1. WPd₂Ag (P4/mmm, No. 123), (110) facet, thickness t = 3.9 Å: r²SCAN+D3(BJ)-ATM surface energy 2.1 J/m2
2. CaRh2P2 (I4/mmm): WC density of states within about 0.4 eV of the Fermi level 0.527 states/eV per atom
3. La₄RuAu (C2/c, No. 15), (010) facet, thickness t = 12.7 Å: r2SCAN surface energy 0.6 J/m2
4. AgC₂N₃ (Pnma, No. 62), Se_C (site 2 of 2), 1 out of 16: r2SCAN lattice constant a 16.41 Å, lattice constant b 3.555 Å, lattice constant c 6.151 Å, mean distance from the doped site to its 2 nearest neighbours 1.753 Å, change in volume per atom 2.683 %